Within MS-PBEl, Mg2AuAg (Fm-3m, cubic) (remark: doubtful: it includes the strain energy of another functional's geometry) is found to have a formation energy of -0.50 eV/atom.